Calculated properties

Compound	Space group	Method	Electron density of states mass [m_e]	Effective density of conduction states at 300 K [per cm³]	Distance to the next conduction band [eV]	Hole mass [m_e]	Hole density of states mass [m_e]	Effective density of valence states at 300 K [per cm³]
monoclinic Bi$_{2}$Te$_{2}$O$_{7}$	C2/m	r²SCAN	0.77	1.7e+19	0.22	1.7	4.1	2.1e+20